Computed values

compound & space group & theory & ab-plane hole mass [m_0] & c-axis hole effective mass [m_0] \\
\hline
francium silver sulfide FrAg$_3$S$_2$ & P-3m1 & r2SCAN+rVV10 & 0.60 & 1.3 \\